Calculated properties

Task: estimate the PBEsol+D3 result for Cd3HgS4 in P3m1.
Answer: calculated smallest direct gap 0.324 eV